## Ti₂W₂Cu (Cm, monoclinic)
MACE-MPA-0 (machine-learned potential) results
lowest ω_opt(Γ) (< 0 if imaginary): 99.58 cm^-1

## WTe2, sheet
PET-MAD-S 1.6 (machine-learned potential) results
lowest ω_opt(Γ) (< 0 if imaginary): 112.2 cm^-1

## Hf₂AuCuSi₄ (P-4m2, tetragonal)
PET-MAD-S 1.6 (machine-learned potential) results
lowest ω_opt(Γ) (< 0 if imaginary): 87.24 cm^-1

## PbMg₂N₂ (P-3m1, trigonal)
r²SCAN results
lowest ω_opt(Γ) (< 0 if imaginary): 54.74 cm^-1

## Ti₂CSn MAX phase (P6₃/mmc, hexagonal), +1.6% isotropic strain within the (0001) plane
PBEsol results
lowest ω_opt(Γ) (< 0 if imaginary): 70.11 cm^-1

## Sc3InAlN5 (R3m)
PBE results
lowest ω_opt(Γ) (< 0 if imaginary): 96.66 cm^-1
mean electronic dielectric constant ε∞: 8.967
directionally averaged long-wavelength refractive index: 2.995

## Ge₂Sc₂Te₅ (P-3m1, trigonal)
rVV10 results
lowest ω_opt(Γ) (< 0 if imaginary): -28.03 cm^-1

## half-Heusler titanium cobalt antimonide (F-43m, cubic)
PBEsol results
lowest ω_opt(Γ) (< 0 if imaginary): 238.6 cm^-1

## Ca6PSbCl6 (P4/mmm), on the lattice of Ca6PAsCl6
PET-OMAD-S (machine-learned potential) results
lowest ω_opt(Γ) (< 0 if imaginary): 52.88 cm^-1

## Mn₃RhN (Pm-3m, cubic), under 6 GPa pressure
PET-OMat-S (machine-learned potential) results
lowest ω_opt(Γ) (< 0 if imaginary): 107.1 cm^-1

## CuPt-ordered In₂PAs, uniaxial [0001] strain of -0.5%
GFN1-xTB (tight binding) results
lowest ω_opt(Γ) (< 0 if imaginary): 27.79 cm^-1

## Pb₃Hg₃S₃TeSe₂ (P31m, trigonal)
PET-OMAD-S (machine-learned potential) results
lowest ω_opt(Γ) (< 0 if imaginary): 10.57 cm^-1

## Ga₂AlN₃ (I-4m2, tetragonal), +4.5% shear, axes [100] and [001]
PBEsol results
lowest ω_opt(Γ) (< 0 if imaginary): 172.4 cm^-1
mean electronic dielectric constant ε∞: 5.431
directionally averaged long-wavelength refractive index: 2.331

## TaSiC₂ (R3m, rhombohedral)
PET-OMat-S (machine-learned potential) results
lowest ω_opt(Γ) (< 0 if imaginary): 142.8 cm^-1

## NaLiTa₂O₆ (Cmmm, orthorhombic)
MACE-MPA-0 (machine-learned potential) results
lowest ω_opt(Γ) (< 0 if imaginary): -228.1 cm^-1

## Na₂AgSn (P6₃/mmc, hexagonal)
PBE results
lowest ω_opt(Γ) (< 0 if imaginary): 31.22 cm^-1

## Ga₃AlAs₄ (P3m1, trigonal), uniaxial [0001] strain of -0.75%
PBEsol results
lowest ω_opt(Γ) (< 0 if imaginary): 46.72 cm^-1

## InSn (P6₃/mmc, hexagonal), +0.5% isotropic strain within the (11-20) plane
PBE+D3(BJ) results
lowest ω_opt(Γ) (< 0 if imaginary): 71.69 cm^-1

## SnGe (Pmma, orthorhombic), +1.5% shear, axes [100] and [010]
PBE results
lowest ω_opt(Γ) (< 0 if imaginary): 48.61 cm^-1

## LuInSi₂O₇ (C2, monoclinic)
PBEsol results
lowest ω_opt(Γ) (< 0 if imaginary): 96.24 cm^-1

## LiAuTe (Cmcm, orthorhombic)
PBEsol results
lowest ω_opt(Γ) (< 0 if imaginary): -68.14 cm^-1

## fluorite-type lutetium dihydride
PET-MAD-S 1.6 (machine-learned potential) results
lowest ω_opt(Γ) (< 0 if imaginary): 1089 cm^-1

## CoPt2Cu (I-4m2)
SevenNet-l3i5 (machine-learned potential) results
lowest ω_opt(Γ) (< 0 if imaginary): 104.7 cm^-1

## NaLi₂H₃ (P-3m1, trigonal), +2% strain along the [11-20] axis, no transverse cell relaxation
PBEsol results
lowest ω_opt(Γ) (< 0 if imaginary): 154.5 cm^-1
mean electronic dielectric constant ε∞: 3.904